Computed values

1. Ti5VGa6 (space group Immm): r²SCAN elastic constant C11 190 GPa, elastic constant C12 83.2 GPa, elastic constant C13 89.3 GPa, elastic constant C22 197 GPa, elastic constant C23 86.6 GPa, elastic constant C33 196 GPa
2. Ba3Ag2Al9 (space group Immm): r²SCAN elastic constant C11 108 GPa, elastic constant C12 34.9 GPa, elastic constant C13 24.2 GPa, elastic constant C22 71.8 GPa, elastic constant C23 39.6 GPa, elastic constant C33 85.3 GPa
3. AuGdAs₂ (space group Pnma, no. 62): r²SCAN elastic constant C11 101 GPa, elastic constant C12 61.8 GPa, elastic constant C13 45.0 GPa, elastic constant C22 160 GPa, elastic constant C23 62.1 GPa, elastic constant C33 124 GPa
4. Ag4In2Ga5 (space group Immm): r²SCAN (remark: elastically unstable) elastic constant C11 124 GPa, elastic constant C12 37.6 GPa, elastic constant C13 54.5 GPa, elastic constant C22 58.1 GPa, elastic constant C23 71.0 GPa, elastic constant C33 88.9 GPa
5. Y₅Se₆ (space group C2/m, no. 12): r²SCAN+rVV10 elastic constant C11 123 GPa, elastic constant C12 32.2 GPa, elastic constant C13 49.1 GPa, elastic constant C22 124 GPa, elastic constant C23 49.1 GPa, elastic constant C33 107 GPa
6. Na₃B₅O₉·H₂O (space group Pca2₁, no. 29): r²SCAN elastic constant C44 43.8 GPa, elastic constant C55 47.7 GPa, elastic constant C66 56.1 GPa
7. IrRh₃Ge₄ (space group Pm, no. 6): r²SCAN elastic constant C46 0.5 GPa
8. CeLa₃O₆ (space group R3̄, no. 148): r²SCAN+U elastic constant C15 2.7 GPa
9. YBa₅Se₆ (space group C2/m, no. 12): r²SCAN+rVV10 elastic constant C46 14.3 GPa
10. PdIrCa₄ (space group C2/c, no. 15): r²SCAN (remark: elastically unstable) elastic constant C44 14.7 GPa, elastic constant C55 16.0 GPa, elastic constant C66 -0.1 GPa, elastic constant C15 4.8 GPa, elastic constant C25 0.2 GPa, elastic constant C35 0.3 GPa
11. Pd2N2F3 (space group C2/m): r²SCAN+rVV10 elastic constant C11 143 GPa, elastic constant C12 12.9 GPa, elastic constant C13 59.3 GPa, elastic constant C22 36.6 GPa, elastic constant C23 7.4 GPa, elastic constant C33 102 GPa
12. Ba₂OBr₂ (space group Ibam, no. 72): r²SCAN+rVV10 elastic constant C11 36.2 GPa, elastic constant C12 31.3 GPa, elastic constant C13 20.2 GPa, elastic constant C22 60.2 GPa, elastic constant C23 16.0 GPa, elastic constant C33 64.6 GPa
13. HfCuSr₂S₅ (space group Cmc2₁, no. 36): r²SCAN elastic constant C11 126 GPa, elastic constant C12 30.8 GPa, elastic constant C13 37.8 GPa, elastic constant C22 77.5 GPa, elastic constant C23 37.3 GPa, elastic constant C33 79.0 GPa
14. InZn₂Sc₃ (space group P4/mmm, no. 123): r²SCAN elastic constant C11 117 GPa, elastic constant C12 57.0 GPa, elastic constant C13 64.2 GPa, elastic constant C33 108 GPa, elastic constant C44 68.9 GPa, elastic constant C66 71.9 GPa
15. Sc₆Se₅S (space group C2/m, no. 12): r²SCAN elastic constant C46 14.6 GPa
16. Ir₃Co (space group C2/m, no. 12): r²SCAN elastic constant C11 645 GPa, elastic constant C12 134 GPa, elastic constant C13 176 GPa, elastic constant C22 648 GPa, elastic constant C23 198 GPa, elastic constant C33 574 GPa
17. Bi2Se3 (space group C2/m): r²SCAN+rVV10 elastic constant C11 38.5 GPa, elastic constant C12 9.5 GPa, elastic constant C13 15.5 GPa, elastic constant C22 80.3 GPa, elastic constant C23 20.3 GPa, elastic constant C33 35.2 GPa
18. Sn₄Pd₃MgSr₂ (space group P4̄m2, no. 115): r²SCAN elastic constant C11 104 GPa, elastic constant C12 38.4 GPa, elastic constant C13 61.6 GPa, elastic constant C33 102 GPa, elastic constant C44 24.5 GPa, elastic constant C66 22.9 GPa
19. Ti₆NSe₂ (space group C2/m, no. 12): r²SCAN elastic constant C44 98.8 GPa, elastic constant C55 89.1 GPa, elastic constant C66 96.5 GPa, elastic constant C15 2.9 GPa, elastic constant C25 9.1 GPa, elastic constant C35 -12.3 GPa
20. Cu2Al (space group Cmcm): r²SCAN elastic constant C11 198 GPa, elastic constant C12 159 GPa, elastic constant C13 90.7 GPa, elastic constant C22 184 GPa, elastic constant C23 85.5 GPa, elastic constant C33 268 GPa
21. CuTeSe₃ (space group P1̄, no. 2): r²SCAN+rVV10 elastic constant C24 10.0 GPa, elastic constant C25 -3.7 GPa, elastic constant C26 -6.6 GPa, elastic constant C34 -1.0 GPa, elastic constant C35 1.7 GPa, elastic constant C36 -2.5 GPa
22. CaLa3Bi2 (space group P-4m2): r²SCAN+rVV10 elastic constant C11 76.5 GPa, elastic constant C12 40.1 GPa, elastic constant C13 23.4 GPa, elastic constant C33 105 GPa, elastic constant C44 21.5 GPa, elastic constant C66 48.4 GPa
23. C₁₂H₁₆Cl₄N₂Pd (space group C2/m, no. 12): r²SCAN+rVV10 elastic constant C11 19.9 GPa, elastic constant C12 10.4 GPa, elastic constant C13 3.1 GPa, elastic constant C22 25.0 GPa, elastic constant C23 3.5 GPa, elastic constant C33 61.5 GPa
24. Al₃Zn₂La₂ (space group C2/m, no. 12): r²SCAN elastic constant C46 -10.5 GPa
25. PdTmAs (space group Pnma, no. 62): r²SCAN elastic constant C44 57.2 GPa, elastic constant C55 53.1 GPa, elastic constant C66 71.2 GPa
26. Mg₆Ba₂Si₃ (space group P6̄2m, no. 189): r²SCAN elastic constant C11 83.7 GPa, elastic constant C12 25.5 GPa, elastic constant C13 18.5 GPa, elastic constant C33 95.8 GPa, elastic constant C44 33.1 GPa
27. MnTeSe₄ (space group C2/m, no. 12): r²SCAN+rVV10 elastic constant C44 31.1 GPa, elastic constant C55 10.5 GPa, elastic constant C66 6.7 GPa, elastic constant C15 -0.3 GPa, elastic constant C25 -1.1 GPa, elastic constant C35 -10.0 GPa
28. ZrCsPS₅ (space group P1̄, no. 2): r²SCAN+rVV10 elastic constant C44 9.1 GPa, elastic constant C55 6.2 GPa, elastic constant C66 4.2 GPa, elastic constant C14 3.2 GPa, elastic constant C15 2.2 GPa, elastic constant C16 2.9 GPa
29. Y3SiS2 (space group Immm): r²SCAN elastic constant C11 154 GPa, elastic constant C12 26.3 GPa, elastic constant C13 68.1 GPa, elastic constant C22 212 GPa, elastic constant C23 25.9 GPa, elastic constant C33 152 GPa
30. Y7Ir2Te2 (space group Imm2): r²SCAN elastic constant C11 126 GPa, elastic constant C12 51.2 GPa, elastic constant C13 52.2 GPa, elastic constant C22 112 GPa, elastic constant C23 44.7 GPa, elastic constant C33 87.8 GPa
31. La₂O₄ (space group C2/m, no. 12): r²SCAN elastic constant C44 52.2 GPa, elastic constant C55 69.9 GPa, elastic constant C66 57.9 GPa, elastic constant C15 2.9 GPa, elastic constant C25 4.3 GPa, elastic constant C35 22.3 GPa
32. UO₈H₇P₃ (space group P2₁2₁2₁, no. 19): r²SCAN elastic constant C44 13.6 GPa, elastic constant C55 10.5 GPa, elastic constant C66 7.7 GPa